DFT results

## Ca₂Pd₂Cu (space group #71)
DFT-PBEsol results
mean atomic volume: 20.0 Å^3/atom

## Ti₂TaFe (space group #123)
r2SCAN+rVV10 results
mean atomic volume: 15.0 Å^3/atom